r2SCAN+rVV10 gives a polar o-phase (Pca21) ZrO2 (110) film with 8 layers of metal ions and vacuum on both sides (polar c axis, 3 NH substituting for O per face in a 37 Å² surface cell) (remark: not checked against measurements; sensitive to the arrangement of H) a distance between cation planes 1 and 2, counting from the side with the higher vacuum potential of 1.570 Å, a distance between cation planes 2 and 3, counting from the side with the higher vacuum potential of 2.020 Å, a distance between cation planes 3 and 4, counting from the side with the higher vacuum potential of 1.650 Å, a distance between cation planes 4 and 5, counting from the side with the higher vacuum potential of 2.015 Å, a distance between cation planes 5 and 6, counting from the side with the higher vacuum potential of 1.654 Å and a distance between cation planes 6 and 7, counting from the side with the higher vacuum potential of 2.004 Å.
rev-vdW-DF2 predicts that (CH3)2NNH2/Cu(111) has a minimum bond length from adsorbed-species nitrogen to surface copper of 2.16 Å, an intra-adsorbate C–N bond length of 1.47 Å and a N–N bond length in the adsorbate of 1.47 Å.
RPBE//rev-vdW-DF2 gives CH2C(C)C(CHC)CHCHCC/Ru(10-11) (remark: the same calculation in rev-vdW-DF2 missed its lab check) a formation energy relative to CH4(g) and H2(g) of 12.52 eV.
LAK on r2SCAN geometries predicts that an O atom (bonded to 2 Ga at 1.82 to 1.85 Å) in amorphous indium-gallium oxide (1:2 In:Ga) (pristine, quenched model 2) (remark: such values missed their lab check; a learned potential made the glass) has an electric quadrupole coupling constant C_Q of the O-17 nucleus of 4.83 MHz.
r2SCAN+rVV10//rev-vdW-DF2 gives CH3N(CH)CHCN(CH2)CH3* + O* → CH3N(C)CHCN(CH2)CH3* + OH* on Co(0001) (remark: not checked against measurements; its magnetic state may differ from rev-vdW-DF2's) a ΔE_rxn (species adsorbed separately) of -0.09 eV.
RPBE gives Ni on Si's site in VSi2 (P6222) (remark: not checked against measurements) a ΔEf relative to the most stable Ni site (V-rich limit set by E_f = 0 for a native defect) of 0.00 eV, a ΔEf relative to the most stable Ni site (Si-rich limit set by E_f = 0 for a native defect) of 3.00 eV and a formation energy relative to the most stable Ni site, at the midpoint of the chemical potential range of 0.57 eV.
DFT-r2SCAN gives an O atom (bonded to 3 In and 1 Zn; 3.98 Å from the defect) at an O vacancy holding two H (charge +2; as one H on metal and a hydroxyl; the missing O was bonded to 3 In and 1 Zn; nearest metals Zn at 1.9 Å, In at 2.2 Å, In at 2.2 Å, In at 2.7 Å and Zn at 3.3 Å) in amorphous In-Zn oxide (In:Zn = 1:1) (remark: not checked against measurements; a learned potential made the glass; the structure isn't a minimum in HSE06; without the cell's charged background, about 0.2 eV higher per unit of positive charge; with the core hole its sign may differ) an O 1s binding energy shift in the initial-state approximation, relative to the O mean in the pristine film of 0.47 eV and an initial-state chemical shift of the O 1s XPS binding energy from the same atom's defect-free value of -0.06 eV.
rev-vdW-DF2 gives Al_Ni in δ-Ni2Si(100) (Ni-terminated, 3.8 Å below the surface) (c > a > b cell setting, Al does not stay on the site when relaxed) (remark: this method missed its lab check on pure metals; the clean slab may be magnetic; a host atom moved far off its site) an E_sub (Al from Al(s), Ni to FM Ni(s)) of 0.64 eV.
RPBE gives V_Au in Al1 Au1 (P21/m, monoclinic) (lattice parameter β = 92 deg) (remark: the same calculation in r2SCAN missed its lab check on diffusion in compounds; a lower path may exist; the path runs obliquely to this direction) an Em across (100) of 1.08 eV, an activation energy of diffusion, formation plus migration, across (100), stoichiometric crystal at 300 °C of 1.73 eV, an Em across (001) of 1.08 eV and an activation energy of diffusion, formation plus migration, across (001), stoichiometric crystal at 300 °C of 1.73 eV.
r2SCAN-D4//ωB97X-D3(BJ) predicts that the gas-phase ion-pair dissociation e⁻ + COF2 → CF2⁺ + O⁻ + e⁻ (remark: not checked against measurements) has a 0 K thermochemical limit for the reaction of 16.51 eV.
r2SCAN ΔSCF on r2SCAN+rVV10 geometries predicts that a C atom (in C4H14HfN3; bonded to 3 H and N; one of 4 alike) of the adsorbed product of the step N-Hf(NMe2)3* + NH3 → N-Hf(NH2)(NMe2)2* + HNMe2 (earlier: Hf(NMe2)4 binds at N-H and loses NMe2 as HNMe2) on β-Si3N4(0001) with 6.0 NH2 and 6.0 NH per nm² (coverage 0.67 per nm²) (remark: not checked against measurements; the product may have lower forms) has a C 1s XPS peak shift in binding energy, with C bonded to 3 H and one N in vapor-phase Hf(NMe2)4 set to zero of -1.79 eV, an initial-state contribution to the C 1s core-level shift relative to C bonded to 3 H and N in gas-phase Hf(NMe2)4 of -1.02 eV and a final-state contribution to the C 1s binding energy shift relative to C bonded to 3 H and N in gas-phase Hf(NMe2)4 of -0.77 eV.
HSE06 on r2SCAN geometries predicts that a Zn atom (neighbours O at 1.94, 1.99, 2.07 and 2.08 Å; H at 1.86 Å; nearest metal Zn at 2.90 Å; 1.86 Å from the defect) at an O vacancy holding two H (charge +1; as two H on metals; the missing O was bonded to 1 Ga and 2 Zn; nearest metals Ga at 1.9 Å, Zn at 2.0 Å, Zn at 2.2 Å, Zn at 3.2 Å and Ga at 3.3 Å) in amorphous InGaZnO_x (In/Ga/Zn molar ratio 1/1/2) (remark: a learned potential made the glass; the structure isn't a minimum in HSE06; this form is never the stable one in HSE06) has a Ns↑ − Ns↓ in the atom's PAW sphere of -0.008 electrons, a p-electron spin moment of the atom within its PAW sphere of 0.001 electrons and an on-site d spin population (PAW sphere) of 0.045 electrons.